Crystal & Case & Theory & Remark & Harmonic frequency [cm-1] & Vibrational wavenumber in the harmonic approximation with hydrogen exchanged for deuterium [cm-1] \\
\hline
low-cristobalite SiO2(101) (single-silanol coverage: 4.9 nm⁻²) & band of the torsion of OH bonded to Ta (the lower in wavenumber of 2 such; one mode per cell) at the reacting site before the step Ta-O-H* + HfCl4 → Ta-O-HfCl3* + HCl (earlier: TaCl5 binds at O-H and loses Cl as HCl, then H2O replaces the grafted group's Cl with OH, releasing HCl (four times)), 1.6 nm² cell & r2SCAN+rVV10 & such values missed their lab check in r2SCAN+rVV10; less sure, as it couples to atoms that were held & 451 & 341 \\